Relaxed structures from a DFT study of these cases:
- a Ga vacancy with added 3 H near the interface of Al2SiO5 on GaN(0001)
- a Ga vacancy near the interface of Al2SiO5 on GaN(0001)

They can include metastable forms and reference structures, such as a clean host or a free molecule. Learned potentials proposed many of the starting structures, and made any amorphous part.

A periodic cell (Al30Ga74H7N75O76Si15, charge +4), relaxed in r2SCAN:
277
Lattice="11.4785 0 0 -0.4415 11.47 0 0.5053 -0.5656 23.5528" pbc="T T T"
N 8.131 5.519 0.038
N 3.62 0.921 0.062
N 0.504 1.664 0.093
N 2.719 3.948 0.088
N 10.328 7.827 0.062
N 1.035 10.121 0.065
N 9.428 10.867 0.085
Ga 8.502 0.703 0.523
Ga 5.423 1.463 0.509
N 4.99 6.281 0.471
Ga 3.597 7.582 0.504
Ga 7.603 3.722 0.582
Ga 4.52 4.416 0.561
Ga 1.454 5.289 0.647
Ga 9.921 5.996 0.63
Ga 6.821 6.843 0.556
Ga 5.91 9.828 0.583
Ga 2.839 10.573 0.643
Ga 2.275 2.182 0.721
Ga 10.741 2.998 0.7
Ga 0.61 8.327 0.69
Ga 8.985 9.075 0.715
Ga -0.29 11.373 0.739
Ga 4.984 6.291 2.439
N 8.503 0.677 2.501
N 5.429 1.433 2.498
N 7.625 3.732 2.547
N 5.877 9.872 2.547
N 2.318 2.189 2.648
N 10.724 2.978 2.636
N 4.525 4.428 2.591
N 1.458 5.291 2.606
N 9.861 6.024 2.592
N 6.829 6.823 2.598
N 3.592 7.609 2.574
N 0.579 8.323 2.625
N 8.983 9.096 2.639
N 2.781 10.62 2.599
N -0.313 11.371 2.66
Ga 6.746 0.182 3.182
Ga 3.673 0.926 3.222
Ga 8.945 2.452 3.192
Ga 5.864 3.206 3.194
Ga 2.768 3.99 3.229
Ga 11.178 4.762 3.248
Ga 8.087 5.506 3.201
Ga 7.197 8.608 3.211
Ga 4.107 9.348 3.212
Ga 9.384 10.889 3.238
Ga 0.558 1.688 3.276
Ga 1.9 7.057 3.273
Ga 10.293 7.808 3.253
Ga 1.026 10.104 3.268
H 4.919 6.297 4.439
N 6.742 0.186 5.152
N 3.649 0.928 5.194
N 0.557 1.684 5.226
N 8.955 2.439 5.158
N 5.856 3.21 5.164
N 2.756 3.987 5.198
N 11.172 4.754 5.206
N 8.078 5.489 5.189
N 1.885 7.059 5.231
N 10.274 7.811 5.22
N 7.179 8.627 5.173
N 4.088 9.357 5.189
N 0.999 10.103 5.227
N 9.386 10.883 5.194
N 4.979 6.29 5.452
Ga 6.826 6.832 5.716
Ga 11.588 -0.097 5.849
Ga 8.502 0.668 5.819
Ga 5.409 1.431 5.811
Ga 2.319 2.197 5.832
Ga 10.713 2.966 5.81
Ga 7.625 3.688 5.779
Ga 4.518 4.432 5.811
Ga 1.453 5.272 5.84
Ga 9.847 6.019 5.815
Ga 8.953 9.106 5.818
Ga 5.84 9.892 5.806
Ga 2.756 10.624 5.849
Ga 3.613 7.619 5.861
Ga 0.556 8.33 5.871
N 7.631 3.571 7.741
N 6.728 7.172 7.679
N 11.572 -0.1 7.822
N 8.5 0.625 7.793
N 5.365 1.454 7.777
N 2.299 2.199 7.81
N 10.718 2.968 7.777
N 4.481 4.382 7.758
N 1.454 5.288 7.804
N 9.82 6.001 7.778
N 3.574 7.662 7.803
N 0.544 8.325 7.846
N 8.948 9.099 7.788
N 5.775 9.984 7.768
N 2.717 10.618 7.83
H 4.762 5.294 8.101
H 4.283 7.036 8.172
Ga 6.704 0.245 8.425
Ga 3.616 0.921 8.434
Ga 0.534 1.678 8.425
Ga 8.998 2.369 8.404
Ga 5.845 3.195 8.405
Ga 2.716 3.977 8.44
Ga 11.188 4.74 8.409
Ga 8.226 5.204 8.445
Ga 10.244 7.8 8.431
Ga 1.867 7.058 8.486
Ga 7.16 8.892 8.457
Ga 4.067 9.403 8.482
Ga 0.96 10.119 8.505
Ga 9.39 10.86 8.476
N 6.581 6.31 8.569
N 5.804 3.249 10.35
N 6.695 0.203 10.395
N 3.606 0.901 10.416
N 0.491 1.679 10.393
N 8.974 2.444 10.375
N 2.737 3.99 10.389
N 11.199 4.754 10.371
N 8.148 5.44 10.35
N 1.947 7.058 10.443
N 10.291 7.795 10.378
N 7.129 8.612 10.351
N 4.085 9.3 10.422
N 0.927 10.147 10.52
N 9.308 10.836 10.462
Ga 6.725 6.749 10.691
O 4.875 6.235 10.765
Ga 2.259 2.193 10.927
Ga 7.602 3.687 10.872
Ga 9.869 6.026 10.941
Ga 8.456 0.69 11.017
Ga 5.352 1.446 10.974
Ga 10.714 3.001 11.027
Ga 1.462 5.285 11.025
Ga 0.569 8.311 11.018
Ga 5.824 9.88 11.032
Ga 11.468 -0.057 11.122
Ga 4.469 4.431 11.098
Ga 8.902 9.011 11.086
Ga 2.748 10.578 11.098
Ga 3.636 7.607 11.236
H 8.938 8.688 12.577
O 7.454 3.754 12.72
O 6.9 6.537 12.669
O 2.158 2.096 12.784
O 9.718 5.638 12.776
O 0.896 8.031 12.834
O 5.768 9.883 12.846
O 3.047 10.183 12.835
O 8.236 1.085 12.869
O 5.35 1.716 12.856
O 11.076 3.219 12.932
O 4.082 4.123 12.901
O 1.272 5.474 12.925
O 10.987 0.487 12.954
O 3.831 7.255 13.164
Al 6.978 2.202 13.437
Al 8.02 5.305 13.355
Al 11.178 4.9 13.506
Al 0.563 1.834 13.589
Al 3.748 2.048 13.666
Al 5.649 7.082 13.834
Al 2.183 6.725 13.908
Al 9.457 0.367 13.985
O 8.139 10.269 14.074
Si 0.323 8.687 14.222
Si 6.496 9.966 14.243
O 0.903 10.19 14.262
Si 2.549 10.576 14.304
Si 4.197 4.648 14.437
O 10.254 8.433 14.532
O 3.248 0.667 14.577
O 5.47 5.572 14.708
O 6.74 8.341 14.673
O 8.385 5.068 15.018
Al 8.64 8.82 14.988
O 7.119 2.417 15.094
O 4.013 3.14 15.11
O 2.919 5.474 15.09
O 1.099 7.55 15.168
O 0.662 1.815 15.283
O 11.082 5.27 15.255
O 5.924 10.897 15.389
O 9.594 0.817 15.607
O 3.142 9.841 15.614
Si 9.611 4.896 15.991
Al 1.016 0.748 16.561
Si 6.612 2.506 16.568
O 9.938 3.409 16.611
Al 11.525 6.797 16.564
O 8.641 9.293 16.591
O 5.236 1.632 16.827
Al 3.495 2.429 16.796
O 0.663 10.51 16.786
O 1.839 3.508 16.868
Al 6.121 -0.047 17.023
Al 2.771 5.078 16.959
O 9.697 6.209 16.99
O 2.676 0.898 17.22
Al 9.414 1.461 17.179
O 6.685 3.928 17.248
Al 2.751 10.567 17.172
Al 11.661 3.24 17.33
O 1.479 6.205 17.434
O 7.525 1.397 17.507
O 3.905 6.605 17.487
O 6.786 6.874 17.64
O 11.187 8.158 17.605
O 4.007 3.914 17.725
O 11.309 1.44 17.825
Si 0.447 9.481 18.025
O 4.313 10.793 18.033
Si 8.262 9.726 18.064
O 6.662 10.182 18.079
O 2.092 9.12 18.188
Al 8.469 6.746 18.288
Si 5.328 6.909 18.277
O 9.412 -0.235 18.37
Al 2.478 7.377 18.405
Al 5.544 4.061 18.552
O 11.275 4.173 18.754
O 9.188 2.535 19.003
O 8.517 8.409 18.976
O 4.84 8.207 19.12
Al 5.288 9.879 19.172
O 11.363 10.332 19.244
Al 10.838 0.265 19.277
O 8.79 5.26 19.259
Si 9.828 4.053 19.443
O 5.391 5.631 19.36
Al 7.586 1.871 19.477
O 6.185 2.898 19.669
O 2.237 6.941 20.015
O 7.261 0.355 20.264
O 10.719 0.979 20.934
O 5.431 9.998 20.971
O 10.297 3.742 21.051
Al 5.645 6.002 21.085
O 7.869 2.484 21.271
O 1.475 2.564 21.317
O 2.426 4.707 21.308
O 9.46 7.224 21.304
O 6.396 7.547 21.267
O 8.107 9.841 21.333
O 1.79 -0.364 21.356
O 0.297 8.63 21.446
O 2.982 9.066 21.369
O 4.651 2.481 21.453
Si 6.236 2.997 21.545
O 0.424 6.028 21.46
Si 2.438 6.338 21.488
Si 6.828 10.786 21.489
Al 0.554 4.212 21.592
O 4.115 6.69 21.611
Al 8.014 8.127 21.628
Al 4.632 8.488 21.64
Al 9.552 2.205 21.669
O 6.359 4.597 21.657
Al 0.879 1 21.789
Al 3.116 3.165 21.79
Si 1.563 9.595 21.839
Si 10.948 7.294 21.857
H 4.067 0.365 22.594
H 8.633 4.966 22.569
H 9.935 10.234 22.617
N 7.222 -0.369 23.264
N 6.374 2.655 23.412
N 2.33 6.517 23.378
N 9.51 1.932 23.502
N 11.72 4.156 23.51
N 7.794 8.045 23.548
N 4.674 8.772 23.528

A periodic cell (Al30Ga74H7N75O76Si15, charge +4, net moment 2 μB), relaxed in r2SCAN:
277
Lattice="11.4785 0 0 -0.4415 11.47 0 0.5053 -0.5656 23.5528" pbc="T T T"
N 3.624 0.928 0.04
N 0.505 1.67 0.048
N 8.111 5.535 0.038
N 10.331 7.844 0.031
N 1.044 10.14 0.018
N 2.722 3.958 0.092
N 9.433 10.877 0.054
N 4.988 6.278 0.436
Ga 8.516 0.731 0.477
Ga 5.426 1.457 0.498
Ga 7.602 3.706 0.521
Ga 3.599 7.609 0.494
Ga 5.928 9.854 0.544
Ga 10.723 3.002 0.638
Ga 4.495 4.406 0.641
Ga 1.455 5.294 0.636
Ga 9.926 6.004 0.589
Ga 6.832 6.853 0.599
Ga 2.841 10.587 0.602
Ga 2.267 2.179 0.693
Ga 0.612 8.351 0.652
Ga 8.991 9.093 0.68
Ga -0.287 11.386 0.701
N 8.508 0.682 2.466
N 5.431 1.429 2.488
N 7.631 3.725 2.501
N 9.869 6.034 2.545
N 5.892 9.881 2.507
N 2.324 2.185 2.621
N 10.725 2.972 2.588
N 4.53 4.463 2.643
N 1.464 5.284 2.585
N 6.798 6.816 2.604
N 3.633 7.59 2.56
N 0.592 8.336 2.583
N 8.989 9.101 2.602
N 2.788 10.621 2.558
N -0.306 11.373 2.625
Ga 4.987 6.29 2.781
Ga 6.761 0.185 3.169
Ga 3.677 0.925 3.207
Ga 8.952 2.451 3.166
Ga 5.892 3.191 3.177
Ga 2.745 3.973 3.228
Ga 11.175 4.752 3.205
Ga 8.114 5.484 3.153
Ga 1.883 7.049 3.22
Ga 10.301 7.814 3.211
Ga 7.209 8.632 3.183
Ga 4.129 9.381 3.169
Ga 1.035 10.115 3.241
Ga 9.39 10.899 3.207
Ga 0.559 1.689 3.25
N 6.748 0.166 5.138
N 8.954 2.44 5.13
N 5.872 3.202 5.138
N 8.112 5.484 5.1
N 7.199 8.627 5.127
N 4.103 9.382 5.13
N 3.661 0.927 5.172
N 0.57 1.679 5.201
N 2.756 3.962 5.179
N 11.183 4.735 5.155
N 1.866 7.04 5.159
N 10.284 7.815 5.163
N 1.018 10.109 5.196
N 9.392 10.89 5.161
N 4.994 6.304 5.594
Ga 6.884 6.829 5.67
Ga 3.574 7.654 5.738
Ga 11.594 -0.099 5.828
Ga 8.503 0.673 5.807
Ga 5.423 1.419 5.798
Ga 2.329 2.172 5.844
Ga 10.716 2.953 5.787
Ga 7.641 3.712 5.758
Ga 4.515 4.404 5.762
Ga 1.454 5.25 5.808
Ga 9.874 6.014 5.76
Ga 0.561 8.333 5.817
Ga 8.97 9.111 5.781
Ga 5.858 9.866 5.803
Ga 2.772 10.632 5.84
H 5.029 6.349 6.621
N 7.038 6.865 7.608
N 10.718 2.938 7.743
N 7.63 3.704 7.711
N 4.486 4.387 7.738
N 9.88 6.003 7.704
N 3.45 7.737 7.675
N 8.96 9.086 7.738
N 11.569 -0.121 7.796
N 8.483 0.657 7.771
N 5.401 1.443 7.754
N 2.332 2.153 7.822
N 1.46 5.235 7.758
N 0.57 8.327 7.774
N 5.835 9.854 7.773
N 2.757 10.611 7.821
H 4.704 5.312 8.115
Ga 8.13 5.46 8.316
Ga 6.705 0.19 8.422
Ga 0.541 1.658 8.414
Ga 8.962 2.433 8.38
Ga 5.877 3.205 8.354
Ga 2.726 3.943 8.442
Ga 11.174 4.71 8.367
Ga 1.848 7.003 8.432
Ga 10.276 7.793 8.354
Ga 7.191 8.616 8.373
Ga 9.357 10.86 8.439
Ga 3.692 0.907 8.503
Ga 4.091 9.347 8.478
Ga 0.978 10.108 8.455
N 8.099 5.503 10.225
N 8.952 2.447 10.341
N 5.857 3.362 10.292
N 11.172 4.711 10.313
N 10.289 7.767 10.284
N 7.185 8.5 10.307
N 6.661 0.144 10.351
N 0.52 1.649 10.377
N 2.741 3.948 10.396
N 1.877 7.006 10.351
N 4.059 9.268 10.436
N 9.28 10.829 10.414
N 3.669 0.823 10.472
N 0.897 10.1 10.478
H 5.679 2.401 10.563
N 4.927 6.234 10.685
Ga 2.313 2.129 10.936
Ga 7.659 3.77 10.881
Ga 9.851 6.002 10.861
Ga 6.771 6.72 10.865
Ga 5.901 9.741 10.879
Ga 8.403 0.689 10.985
Ga 10.71 2.962 10.989
Ga 1.426 5.243 10.996
Ga 0.533 8.257 10.961
Ga 8.95 8.99 11.025
Ga 2.667 10.511 11.05
Ga 11.445 -0.084 11.065
Ga 4.461 4.434 11.121
Ga 3.565 7.526 11.177
Ga 5.241 0.499 11.72
H 9.056 8.617 12.5
O 5.859 10.486 12.597
O 7.553 3.864 12.71
O 9.783 5.676 12.703
O 6.834 6.432 12.668
O 8.293 1.098 12.845
O 2.204 2.112 12.793
O 0.867 8.162 12.775
O 3.346 10.834 12.812
O 11.037 0.374 12.894
O 5.426 1.883 12.906
O 11.066 3.147 12.887
O 1.162 5.448 12.871
O 4.113 4.178 12.964
O 3.486 7.18 12.962
Al 0.571 1.768 13.522
Al 7.126 2.322 13.46
Al 11.121 4.818 13.497
Al 8.184 5.471 13.508
Al 3.803 2.354 13.671
Al 2.061 6.689 13.823
Al 9.469 0.189 13.891
O 8.05 10.105 13.932
Si 6.389 10.127 14.1
Si 0.5 8.878 14.189
Al 6.334 7.084 14.272
O 1.386 10.229 14.295
Si 2.858 10.926 14.386
Si 4.231 4.833 14.485
O 5.836 8.685 14.489
O 10.452 9.091 14.488
O 8.112 7.099 14.582
O 3.424 1.013 14.751
O 5.512 5.673 14.848
Al 8.807 8.7 14.842
O 8.673 4.515 14.886
O 7.131 2.377 15.131
O 2.867 5.542 15.082
O 1.049 7.588 15.106
O 6.422 -0.265 15.184
O 0.708 1.656 15.186
O 4.071 3.335 15.194
O 11.155 5.227 15.261
O 9.636 0.721 15.484
O 3.516 10.324 15.804
Si 9.718 4.741 16.015
O 8.453 9.261 16.401
Al 11.504 6.751 16.469
Al 0.966 0.777 16.585
Si 6.627 2.452 16.602
Al 5.552 -0.302 16.68
Al 3.504 2.374 16.723
O 10.04 3.342 16.813
O 0.691 10.515 16.792
O 5.249 1.543 16.864
O 1.703 3.478 16.854
Al 2.679 5.014 16.92
O 9.667 6.106 16.936
Al 9.422 1.37 17.023
O 6.494 3.923 17.189
O 2.592 0.943 17.317
O 1.411 6.179 17.423
O 11.051 8.141 17.435
Al 2.574 10.62 17.355
O 3.85 6.584 17.48
O 6.724 6.837 17.521
O 7.726 1.684 17.607
Al 11.66 3.23 17.638
O 3.858 3.847 17.784
O 11.254 1.395 17.875
Si 8.097 9.739 17.854
O 6.492 10.237 17.865
Si 0.328 9.413 17.957
O 1.969 9.035 18.15
O 9.35 -0.275 18.212
Al 8.415 6.767 18.162
Si 5.294 6.901 18.216
O 4.122 10.784 18.191
Al 2.43 7.321 18.383
Al 5.424 4.031 18.529
O 8.38 8.454 18.822
O 11.315 4.213 19.029
O 4.882 8.205 19.092
Al 5.282 9.901 19.122
O 11.239 10.235 19.191
Al 10.71 0.171 19.261
O 8.778 5.361 19.274
O 5.37 5.629 19.313
O 9.229 2.628 19.436
Al 7.568 1.958 19.465
Si 9.804 4.184 19.625
O 6.141 2.962 19.706
O 2.259 6.952 20.014
O 7.452 0.394 20.254
O 10.694 0.952 20.899
O 5.496 10.033 20.918
Al 5.598 6.034 21.006
O 10.229 3.911 21.247
O 1.762 -0.346 21.284
O 1.443 2.589 21.306
O 2.45 4.715 21.313
O 9.488 7.248 21.261
O 6.402 7.541 21.255
O 3.017 9.141 21.325
O 8.15 9.818 21.342
O 7.733 2.536 21.389
O 0.326 8.644 21.408
Al 9.478 2.244 21.508
O 4.601 2.386 21.47
O 0.477 6.065 21.469
Si 2.432 6.344 21.487
Si 6.895 10.804 21.45
Si 6.14 3.002 21.586
Al 0.546 4.236 21.581
O 4.109 6.735 21.62
Al 8.021 8.109 21.612
Al 4.652 8.53 21.601
Al 0.842 1.009 21.737
Al 3.1 3.157 21.787
O 6.101 4.621 21.77
Si 10.969 7.323 21.83
Si 1.58 9.629 21.788
H 4.086 0.395 22.571
H 8.627 4.995 22.57
H 9.935 10.245 22.586
N 7.236 -0.358 23.234
N 9.507 1.942 23.409
N 2.344 6.528 23.386
N 6.319 2.674 23.473
N 11.739 4.175 23.508
N 7.794 8.032 23.539
N 4.687 8.784 23.504

A periodic cell (Al30Ga74H7N75O76Si15, charge +3, net moment 1 μB), relaxed in r2SCAN:
277
Lattice="11.4785 0 0 -0.4415 11.47 0 0.5053 -0.5656 23.5528" pbc="T T T"
N 3.601 0.926 0.039
N 8.098 5.544 0.043
N 10.303 7.846 0.035
N 1.011 10.138 0.035
N 0.482 1.668 0.051
N 2.702 3.951 0.072
N 9.405 10.884 0.06
Ga 8.481 0.735 0.478
Ga 5.4 1.477 0.5
Ga 7.58 3.726 0.537
N 4.969 6.287 0.514
Ga 3.592 7.583 0.521
Ga 10.702 3.006 0.637
Ga 4.492 4.439 0.588
Ga 1.437 5.29 0.623
Ga 9.905 6.005 0.593
Ga 6.785 6.857 0.574
Ga 5.884 9.848 0.553
Ga 2.821 10.576 0.605
Ga 2.25 2.185 0.693
Ga 0.592 8.339 0.652
Ga 8.969 9.096 0.695
Ga -0.313 11.387 0.713
N 8.487 0.687 2.47
N 5.415 1.434 2.488
N 7.612 3.732 2.508
Ga 4.967 6.299 2.541
N 5.866 9.886 2.517
N 2.301 2.189 2.621
N 10.706 2.974 2.589
N 4.508 4.436 2.619
N 1.449 5.287 2.578
N 9.859 6.034 2.551
N 6.814 6.832 2.607
N 3.578 7.621 2.59
N 0.565 8.337 2.586
N 8.973 9.111 2.615
N 2.765 10.633 2.563
N -0.327 11.378 2.635
Ga 6.738 0.187 3.167
Ga 3.658 0.933 3.201
Ga 0.543 1.695 3.249
Ga 8.93 2.459 3.164
Ga 5.86 3.208 3.173
Ga 2.747 3.983 3.214
Ga 11.165 4.756 3.202
Ga 8.089 5.505 3.151
Ga 1.869 7.055 3.226
Ga 10.281 7.816 3.211
Ga 7.187 8.623 3.182
Ga 4.098 9.375 3.175
Ga 1.017 10.115 3.236
Ga 9.37 10.905 3.211
N 6.735 0.173 5.142
N 8.942 2.444 5.134
N 5.86 3.209 5.144
N 8.101 5.487 5.108
N 7.185 8.635 5.136
N 4.09 9.39 5.143
N 3.648 0.933 5.172
N 0.559 1.683 5.205
N 2.746 3.968 5.179
N 11.172 4.737 5.158
N 1.848 7.04 5.172
N 10.271 7.818 5.17
N 1.005 10.111 5.198
N 9.38 10.895 5.168
N 4.984 6.311 5.668
Ga 6.86 6.83 5.658
Ga 3.57 7.649 5.725
Ga 11.583 -0.096 5.825
Ga 8.49 0.677 5.806
Ga 5.409 1.428 5.794
Ga 2.32 2.181 5.838
Ga 10.704 2.957 5.784
Ga 7.628 3.717 5.754
Ga 4.506 4.422 5.756
Ga 1.444 5.251 5.807
Ga 9.86 6.016 5.758
Ga 0.55 8.333 5.817
Ga 8.955 9.112 5.779
Ga 5.845 9.87 5.8
Ga 2.761 10.637 5.837
H 5.019 6.361 6.691
N 7.036 6.867 7.606
N 10.712 2.939 7.745
N 7.624 3.704 7.716
N 4.476 4.376 7.745
N 9.875 6.005 7.708
N 3.441 7.741 7.674
N 8.958 9.09 7.742
N 11.564 -0.118 7.799
N 8.478 0.658 7.775
N 5.394 1.442 7.755
N 2.325 2.153 7.824
N 1.453 5.232 7.762
N 0.566 8.329 7.78
N 5.83 9.855 7.777
N 2.749 10.616 7.823
H 4.694 5.301 8.12
Ga 8.122 5.462 8.312
Ga 6.698 0.191 8.417
Ga 0.536 1.659 8.413
Ga 8.956 2.436 8.377
Ga 5.871 3.203 8.352
Ga 2.721 3.94 8.442
Ga 11.169 4.711 8.367
Ga 1.846 7 8.426
Ga 10.272 7.795 8.352
Ga 7.187 8.614 8.363
Ga 9.353 10.86 8.438
Ga 3.685 0.908 8.502
Ga 4.083 9.35 8.468
Ga 0.974 10.11 8.453
N 8.103 5.505 10.226
N 6.66 0.146 10.347
N 8.954 2.447 10.342
N 5.86 3.36 10.296
N 11.175 4.709 10.317
N 1.882 7.001 10.348
N 10.293 7.767 10.287
N 7.186 8.496 10.3
N 0.521 1.65 10.38
N 2.744 3.945 10.402
N 4.058 9.266 10.432
N 9.283 10.827 10.421
N 3.669 0.82 10.476
N 0.898 10.101 10.481
H 5.685 2.399 10.566
N 4.933 6.231 10.687
Ga 2.315 2.127 10.938
Ga 7.663 3.772 10.877
Ga 9.855 6.002 10.86
Ga 6.777 6.721 10.869
Ga 5.902 9.739 10.86
Ga 8.402 0.687 10.978
Ga 10.711 2.961 10.993
Ga 1.429 5.241 10.997
Ga 0.54 8.255 10.953
Ga 8.947 8.987 11.022
Ga 11.449 -0.083 11.068
Ga 4.464 4.43 11.123
Ga 2.67 10.507 11.05
Ga 3.569 7.523 11.171
Ga 5.244 0.491 11.72
H 9.025 8.586 12.492
O 5.879 10.472 12.581
O 7.569 3.868 12.709
O 9.801 5.683 12.705
O 6.853 6.437 12.674
O 8.303 1.099 12.837
O 2.213 2.116 12.796
O 0.917 8.16 12.759
O 3.372 10.816 12.812
O 11.055 0.381 12.902
O 5.433 1.881 12.899
O 11.074 3.15 12.894
O 1.181 5.441 12.879
O 4.126 4.178 12.973
O 3.515 7.166 12.959
Al 7.132 2.321 13.445
Al 0.584 1.777 13.535
Al 11.133 4.821 13.505
Al 8.203 5.469 13.513
Al 3.811 2.349 13.678
Al 2.093 6.677 13.825
Al 9.482 0.201 13.886
O 8.074 10.113 13.923
Si 6.411 10.131 14.084
Si 0.536 8.869 14.171
Al 6.356 7.085 14.281
O 1.422 10.216 14.3
O 10.483 9.079 14.432
Si 2.892 10.914 14.393
Si 4.257 4.828 14.496
O 5.869 8.691 14.496
O 8.134 7.099 14.589
O 3.437 1 14.741
O 5.544 5.665 14.85
Al 8.843 8.7 14.812
O 8.722 4.519 14.886
O 6.432 -0.239 15.14
O 7.149 2.406 15.11
O 2.905 5.552 15.105
O 1.078 7.582 15.093
O 0.743 1.695 15.202
O 4.086 3.329 15.2
O 11.189 5.234 15.269
O 9.664 0.751 15.471
O 3.556 10.328 15.819
Si 9.753 4.755 16.028
O 8.569 9.295 16.371
Al 11.541 6.763 16.468
Al 1.031 0.817 16.598
Si 6.659 2.465 16.585
Al 5.613 -0.316 16.671
O 5.286 1.555 16.847
Al 3.572 2.404 16.765
O 10.074 3.361 16.838
O 0.754 10.555 16.795
O 1.741 3.507 16.925
O 9.703 6.122 16.944
Al 9.459 1.383 17.017
Al 2.728 5.045 16.957
O 6.562 3.935 17.178
O 2.649 0.977 17.341
O 1.443 6.201 17.431
O 11.109 8.172 17.407
Al 2.646 10.651 17.387
O 3.885 6.643 17.546
O 6.742 6.849 17.537
O 7.746 1.651 17.559
Al 11.689 3.246 17.683
O 3.937 3.893 17.782
Si 8.133 9.744 17.809
O 6.526 10.207 17.75
O 11.287 1.405 17.881
Si 0.377 9.443 17.942
O 9.358 -0.256 18.222
Al 8.429 6.768 18.17
O 2.013 9.068 18.168
O 4.196 10.831 18.208
Si 5.336 6.974 18.286
Al 2.444 7.349 18.41
Al 5.513 4.082 18.535
O 8.416 8.47 18.786
O 11.298 4.166 19.103
O 4.989 8.315 19.124
Al 5.423 10.063 19.191
O 11.265 10.246 19.176
Al 10.735 0.174 19.254
O 8.776 5.339 19.253
Al 7.527 1.81 19.418
O 9.174 2.581 19.439
O 5.42 5.666 19.351
Si 9.756 4.137 19.636
O 6.185 2.92 19.657
O 7.106 0.163 20.013
O 2.226 6.938 20.023
O 10.68 0.923 20.902
O 5.387 9.995 21.038
Al 5.67 5.973 21.083
O 1.769 -0.363 21.296
O 7.67 2.136 21.343
O 1.412 2.573 21.289
O 10.144 3.869 21.265
O 2.386 4.709 21.303
O 9.436 7.287 21.262
O 6.394 7.528 21.291
O 8.077 9.872 21.307
O 4.593 2.465 21.422
O 0.387 6.052 21.447
O 0.267 8.656 21.419
O 2.953 9.032 21.367
Al 9.451 2.191 21.523
Si 6.177 2.948 21.539
Si 2.445 6.337 21.492
Si 6.779 10.801 21.458
Al 0.494 4.237 21.558
O 6.392 4.551 21.636
O 4.123 6.657 21.596
Al 7.987 8.156 21.642
Al 4.619 8.466 21.605
Al 0.836 0.992 21.745
Al 3.064 3.163 21.774
Si 10.921 7.321 21.831
Si 1.544 9.602 21.809
H 4.06 0.379 22.57
H 8.605 4.994 22.575
H 9.92 10.25 22.592
N 7.198 -0.341 23.233
N 9.48 1.946 23.418
N 6.316 2.677 23.431
N 2.324 6.525 23.368
N 11.715 4.173 23.497
N 4.652 8.763 23.513
N 7.774 8.061 23.55
